Within r²SCAN+rVV10, a free-standing (211) film of 5 cation layers cut from antipolar orthorhombic (Pbca) ZrO2 (indexed on a 10.1 × 5.3 × 5.1 Å cell, with 3 HF taken up on each face per 91 Å² cell) (remark: not checked against measurements; sensitive to the arrangement of H) is found to have a magnitude of the difference between its faces' vacuum levels of 0.00 eV and a change in ionisation energy from the bare film (from the bulk band edge, mean of both faces) of -0.25 eV.
a free-standing (101) slab of nonpolar orthorhombic (Pbcn) HfO2 with 8 cation layers (hkl in the 4.9 × 5.7 × 5.2 Å cell setting, 2 H2O/41 Å² adsorbed on each face) was studied in r²SCAN+rVV10 (remark: not checked against measurements; sensitive to the arrangement of H), where its magnitude of the difference between its faces' vacuum levels equals 0.00 eV.
a free-standing Hf0.5Zr0.5O2 slab (parent phase: antipolar orthorhombic Pbca, orientation: (100), cation layers: 6) (orientation given in the axes of a 10.0 × 5.2 × 5.1 Å cell, Hf planes alternating with Zr planes, 2 HF per surface, in-plane cell area 27 Å²) was studied in HSE06 on r²SCAN+rVV10 geometries (remark: not checked against measurements; sensitive to the arrangement of H), where its magnitude of the difference between its faces' vacuum levels equals 0.00 eV.